At the HSE06 level, Si-site Nb in non-crystalline SiO2 (site average) (remark: this method missed its lab check; a learned potential made the glass; HSE06 spreads holes too much in silica; often inside a band) shows a 0 → -1 charge transition level above the valence band top, atoms fixed in the relaxed structure of charge state 0 of 7.76 eV and a vertical charge transition level below the CBM, charge 0 to -1 of -0.27 eV.
According to HSE06, Pt on Si's site in amorphous Si2N2O (mean over sites) (remark: this method missed its lab check in oxides; a learned potential made the glass; only 3 of 6 sites gave a value; often inside a band) has a 0 → +1 charge transition level above the valence band top, atoms fixed in the relaxed structure of charge state 0 of -0.26 eV and a vertical charge transition level below the CBM, charge 0 to +1 of 5.06 eV.
At the HSE06 level, interstitial Ru in non-crystalline HfO2 (site average) (remark: this method missed its lab check; a learned potential made the glass) shows a +1 → 0 charge transition level above the valence band top, atoms fixed in the relaxed structure of charge state +1 of 4.82 eV, a vertical charge transition level below the CBM, charge +1 to 0 of 0.81 eV, a 0 → +1 charge transition level above the valence band top, atoms fixed in the relaxed structure of charge state 0 of 2.31 eV and a vertical charge transition level below the CBM, charge 0 to +1 of 3.30 eV.
According to HSE06, interstitial Cu in non-crystalline SiN1.333 (site average) (remark: this method missed its lab check in oxides; a learned potential made the glass; only 2 of 6 sites gave a value) has a +2 → +1 charge transition level above the valence band top, atoms fixed in the relaxed structure of charge state +2 of 1.41 eV, a vertical charge transition level below the CBM, charge +2 to +1 of 2.89 eV, a +1 → +2 charge transition level above the valence band top, atoms fixed in the relaxed structure of charge state +1 of -0.49 eV and a vertical charge transition level below the CBM, charge +1 to +2 of 4.80 eV.
According to HSE06, Al-site Zr in non-crystalline Al2HfO5 (site average) (remark: this method missed its lab check; a learned potential made the glass; only 3 of 6 sites gave a value) has a +1 → 0 charge transition level above the valence band top, atoms fixed in the relaxed structure of charge state +1 of 5.95 eV and a vertical charge transition level below the CBM, charge +1 to 0 of -0.16 eV.
At the HSE06 level, interstitial O in non-crystalline HfSiO4 (site average) (remark: this method missed its lab check; a learned potential made the glass) shows a +1 → 0 charge transition level above the valence band top, atoms fixed in the relaxed structure of charge state +1 of 3.57 eV, a vertical charge transition level below the CBM, charge +1 to 0 of 2.37 eV, a -1 → -2 charge transition level above the valence band top, atoms fixed in the relaxed structure of charge state -1 of 4.35 eV, a vertical charge transition level below the CBM, charge -1 to -2 of 1.59 eV, a -2 → -1 charge transition level above the valence band top, atoms fixed in the relaxed structure of charge state -2 of 0.54 eV and a vertical charge transition level below the CBM, charge -2 to -1 of 5.42 eV.
According to HSE06, Ga-site Cu in non-crystalline InGaZnO4 (site average) (remark: this method missed its lab check; a learned potential made the glass) has a 0 → -1 charge transition level above the valence band top, atoms fixed in the relaxed structure of charge state 0 of 2.16 eV, a vertical charge transition level below the CBM, charge 0 to -1 of 0.53 eV, a -1 → 0 charge transition level above the valence band top, atoms fixed in the relaxed structure of charge state -1 of 0.14 eV, a vertical charge transition level below the CBM, charge -1 to 0 of 2.55 eV, a -2 → -1 charge transition level above the valence band top, atoms fixed in the relaxed structure of charge state -2 of 1.89 eV and a vertical charge transition level below the CBM, charge -2 to -1 of 0.80 eV.
At the HSE06 level, Al-site Be in non-crystalline Al2O3 (site average) (remark: this method missed its lab check; a learned potential made the glass; only 3 of 6 sites gave a value) shows a 0 → -1 charge transition level above the valence band top, atoms fixed in the relaxed structure of charge state 0 of 2.49 eV and a vertical charge transition level below the CBM, charge 0 to -1 of 2.93 eV.
At the HSE06 level, Ta-site Co in non-crystalline Ta2O5 (site average) (remark: this method missed its lab check; a learned potential made the glass) shows a -3 → -2 charge transition level above the valence band top, atoms fixed in the relaxed structure of charge state -3 of 1.57 eV and a vertical charge transition level below the CBM, charge -3 to -2 of 3.32 eV.